Simulation summary

ZnSe2O5 (Pbcn) / r2SCAN meta-GGA / EFG tensor eigenvalue Vzz for Zn: -1.95 ×10²¹ V/m² / EFG asymmetry (Zn): 0.20 / magnitude of the Zn quadrupole coupling constant: 5.76 MHz / highest Zn NQR frequency: 1.71 MHz / EFG tensor eigenvalue Vzz for Se: -36.8 ×10²¹ V/m² / EFG asymmetry (Se): 0.47
Sr3SnBr4F4 (P4mm) / r2SCAN shifted to the HSE06 gap / photon energy at which the direct absorption coefficient reaches 1 μm⁻¹: 4.30 eV / theoretical absorption onset relative to the band gap: 0.51 eV / photon energy at which the direct absorption coefficient reaches 10 μm⁻¹: 4.74 eV / optical absorption coefficient for vertical transitions at a wavelength of 589 nm: 0.00 per μm / limiting efficiency of a 0.5-micrometre-thick solar cell based on the direct absorption spectrum: 0.0 %
Ru2ZnSr3O9 (P21/c) / r2SCAN meta-GGA / TN: 183 K / magnetic transition temperature from mean-field theory (MFT): 341 K / θCW: -498 K / magnon bandwidth: 58 meV / highest magnon speed: 28 km s⁻¹
Ag4TiSc (P4/mmm) / r2SCAN meta-GGA / volume per atom: 17.7 Å3/atom
Ba2PN3 (Cmcm) / r2SCAN meta-GGA / m*h,∥c: 0.73 m_0 / effective hole mass parallel to b: 1.2 m_0 / effective hole mass parallel to a: 12 m_0
C12H26N8O10Pt (P-1) / r2SCAN+rVV10 / volume per atom: 8.8 Å3/atom
D019 Ir3W (P63/mmc) / r2SCAN meta-GGA (remark: metallic, and in good metals electrons carry most of the heat) / electronic thermal conductivity κe at 300 K estimated using the Wiedemann-Franz law: 41 W m-1 K-1 / B/G: 1.83 / longitudinal wave speed cL: 5.50 km s⁻¹ / shear-wave speed cs: 3.09 km s⁻¹ / average speed of sound: 3.44 km s⁻¹ / Debye temp.: 421 K / theoretical minimum κL: 1.1 W m-1 K-1
Fe4Ti3Si4 (Immm) / r2SCAN meta-GGA / maximum ρλ over the transport axes: 29.1 ×10⁻¹⁶ Ω m²
RhSrLiF6 (P312) / r2SCAN shifted to the HSE06 gap / long-wavelength refractive index: 1.53 / clamped-ion dielectric permittivity ε(∞): 2.35 / 589 nm refractive index: 1.55 / long-wavelength birefringence: 0.006 / birefringence Δn at 589 nm: 0.006 / νd: 60
P2TeO7 (P-1) / r2SCAN meta-GGA / Bader partial charge averaged over P sites: 3.88 e / Bader partial charge averaged over Te sites: 2.68 e / Bader partial charge averaged over O sites: -1.49 e
Cr3ZnNa4O8 (R-3m) / r2SCAN+U / n(Zn 3d) per atom summed over filled states: 9.9 / zinc 3d band centre (filled states only, Fermi level at zero): -5.14 eV / n(Cr 3d) per atom summed over filled states: 4.1 / chromium 3d band centre (filled states only, Fermi level at zero): -2.60 eV / n(O 2p) per atom summed over filled states: 5.1 / oxygen 2p band centre (filled states only, Fermi level at zero): -3.34 eV
Fe5Cr (Cmmm) / r2SCAN meta-GGA / lightness (L*): 81 / a*: 0.00 / CIE b*: 0.00 / C* value in CIELAB color space: 1
Co3SnP4O16 (Pm) / HSE06 hybrid DFT / theoretical minimum vertical gap between the valence and conduction bands: 1.70 eV / theoretical band gap including spin-orbit coupling: 1.62 eV
NaLiAg2Cl4 (Pmn21) / r2SCAN+rVV10 / n(Ag 4d) per atom summed over filled states: 9.9 / normalized first moment of the occupied Ag 4d projected density of states about the VBM: -2.42 eV / n(Cl 3p) per atom summed over filled states: 5.7 / normalized first moment of the occupied Cl 3p projected density of states about the VBM: -3.54 eV
Mg2Tl3F7 (I4/mmm) / r2SCAN meta-GGA / n(Tl 6s) per atom summed over filled states: 1.8 / normalized first moment of the occupied Tl 6s projected density of states about the VBM: -2.31 eV / n(Tl 6p) per atom summed over filled states: 0.5 / normalized first moment of the occupied Tl 6p projected density of states about the VBM: -3.48 eV / n(F 2p) per atom summed over filled states: 5.7 / normalized first moment of the occupied F 2p projected density of states about the VBM: -3.11 eV
InPF6 (R-3m) / r2SCAN meta-GGA / rate of change of the band gap with pressure: -148 meV/GPa / theoretical volumetric deformation potential of the energy gap: 2.57 eV / theoretical aV (lowest direct gap): 1.78 eV / bulk modulus: 17.4 GPa